Crystal  Space group  System  Method  Remark  ΔE_sub [eV]
Hf₂Si  I4/mcm, No. 140  point defect W_Hf, substitution level 1/16  r2SCAN+D3(BJ)+SOC  doubtful: it includes the strain energy of another functional's geometry  1.0
CN₂O₂Y₂  P6₃/mmc, No. 194  point defect Al_C, substitution level 1/6  r²SCAN  -  3.8
In2AsSb  P4/nmm  S substituting for As, 1 in 8  rMS-RPBEl  doubtful: it includes the strain energy of another functional's geometry  -0.1
stannite-type CdCu₂SnTe₄  -  point defect Ta_Cu, substitution level 1/8  GGA-PBEsol  doubtful  2.1
O₁₁SrTa₄  P6₃22, No. 182  point defect Cd_Ta (site 2 of 2), substitution level 1/8  MACE-MPA-0 (machine-learned potential)  -  10.5
chalcostibite CuS₂Sb  -  point defect Au_Cu, substitution level 1/8  vdW-DF-cx  doubtful: it includes the strain energy of another functional's geometry  1.0
Hf₃Te₂  I4/mmm, No. 139  point defect Pb_Hf (13-fold site), substitution level 1/15  rev-vdW-DF2  doubtful: it includes the strain energy of another functional's geometry  1.8
AsIn₃P₂  P4̄m2, No. 115  point defect Ga_In (site 2 of 3), substitution level 1/24  GGA-PBEsol  -  -0.2
Co₂HfSi₂  I4/mmm, No. 139  point defect Ga_Co, substitution level 1/10  HSE  -  1.9
AgMnS₄Ti  Imma, No. 74  point defect In_Ti, substitution level 1/4  AM05  doubtful: it includes the strain energy of another functional's geometry  2.5
AgO₂Pt  P2/m, No. 10  point defect Cd_Ag (site 2 of 2), substitution level 1/6  AM05  doubtful: it includes the strain energy of another functional's geometry  -0.6
Cu₃EuMn₄O₁₂  Im3̄, No. 204  point defect Bi_Mn, substitution level 1/8  GGA-PBEsol  not the ground state  3.8
S₂SnTe₂Zr  -  point defect P_S (next to 2 Sn and 1 Zr) in a sheet, substitution level 1/12  GGA-PBEsol  -  1.7
N₅Nb₃V₂  P6̄m2, No. 187  point defect As_N (next to 3 Nb and 3 V), substitution level 1/20  r2SCAN+D3(BJ)  -  4.8
AgAu₄Mn  P4/mmm, No. 123  point defect Mo_Mn, substitution level 1/4  r²SCAN  not the ground state  2.1
alpha-Ta2C  P-3m1  La substituting for Ta, 1 in 18  GGA-PBEsol  -  4.4
chalcopyrite CuAlS2  I-42d  Ge substituting for Cu, 1 in 10  BEEF-vdW  doubtful: it includes the strain energy of another functional's geometry  3.0
orthorhombic Al₆Mn  -  point defect Au_Al (site 1 of 3), substitution level 1/24  r2SCAN+rVV10  -  0.0
CdPb₅Se₃Te₃  P3m1, No. 156  point defect Sb_Te (site 3 of 3), substitution level 1/12  optB88-vdW  doubtful: it includes the strain energy of another functional's geometry  1.4
Sn₇Ti₁₀  P3̄1m, No. 162  point defect Hf_Ti (14-fold site), substitution level 1/20  optB88-vdW  doubtful: it includes the strain energy of another functional's geometry  0.0
delta-Cr  -  point defect Al_Cr (12-fold site), substitution level 1/32  r²SCAN  -  -0.1
V3Ni4Si4  Immm  Ga substituting for Si (8-fold site), 1 in 12  GGA-PBEsol  -  1.0
Ga7PAs5Sb  P1  Si substituting for Ga (site 3 of 7), 1 in 14  r²SCAN  doubtful  1.5
AsBr₅Cs₂  I4mm, No. 107  point defect Ba_Cs, substitution level 1/8  GGA-PBEsol  -  -0.6